Simulation summary

With HISS, we obtain for La3ZrO (Pm-3m) a density of states within about 0.2 eV of the Fermi energy of 0.745 states/eV per atom.

With DFT (PBEsol), we obtain for Zn3Sc2Os (P4/mmm) (remark: doubtful) a density of states within about 0.2 eV of the Fermi energy of 0.364 states/eV per atom.

With MS2, we obtain for MoGe (Pm-3m) a density of states within about 0.2 eV of the Fermi energy of 1.208 states/eV per atom.

Calculations on Mo4RhPt3 (Amm2) with DFT (PBEsol) yield a density of states within about 0.2 eV of the Fermi energy of 0.614 states/eV per atom, a Hill-averaged shear modulus G_H of 168.1 GPa, a Hill Young's modulus E_H of 425.9 GPa, a Poisson's ratio (Voigt–Reuss–Hill average) of 0.267, a polycrystalline P-wave velocity of 5.911 km s⁻¹ and a transverse elastic wave velocity in the polycrystal of 3.333 km s⁻¹.

With DFT (PBEsol), we obtain for rocksalt LaO (Fm-3m) (biaxially strained by +3% in the (001) plane, cell otherwise fixed) a density of states within about 0.2 eV of the Fermi energy of 0.537 states/eV per atom, an average v_F of 6.648 10⁵ m/s, a directionally averaged bare plasma frequency of 6.402 eV, an ab-plane unscreened plasma frequency of 6.358 eV, a Drude plasma energy ħω_p along the c axis of 6.489 eV and a ⟨ρλ⟩ (orientational average) of 8.906 10⁻¹⁶ Ω m².

Calculations on Mg2NiAu4 (I4/mmm) with optB86b-vdW yield a density of states within about 0.2 eV of the Fermi energy of 0.335 states/eV per atom.

Calculations on Lu6In2O (Fm-3m) with vdW-DF2 yield a density of states within about 0.2 eV of the Fermi energy of 0.970 states/eV per atom.

With DFT (PBEsol), we obtain for L12 TiPt3 (Pm-3m) (+2% [111] uniaxial strain, lateral dimensions fixed) a density of states within about 0.2 eV of the Fermi energy of 0.434 states/eV per atom, an average v_F of 2.498 10⁵ m/s, an E_strained − E_unstrained of 8.292 meV/atom and a tension-positive uniaxial stress of 8.688 GPa.